DFT results

Hf adatom on freestanding monolayer 1T-PtSe2 by HSE06 (remark: the same atoms are lower as another defect; such sites, shapes and spins missed their lab check) => dNN(Hf–Se), q = +2 2.45 Å, net Bader charge of Hf in the +2 charge state 2.00 e, M_tot (spin only, q = +1) 1 μB, dNN(Hf–Se), q = +1 2.44 Å, net Bader charge of Hf in the +1 charge state 1.99 e, M_tot (spin only, q = 0) 0.0 μB
(Hf_MoV_Se) pair in suspended monolayer 2H-MoSe2 by HSE06 (remark: such sites, shapes and spins missed their lab check) => dNN(Hf–Se), q = +1 2.58 Å, net Bader charge of Hf in the +1 charge state 1.84 e, dNN(Hf–Se), q = 0 2.57 Å, net Bader charge of Hf in the 0 charge state 1.82 e, M_tot (spin only, q = -1) 1 μB, dNN(Hf–Se), q = -1 2.58 Å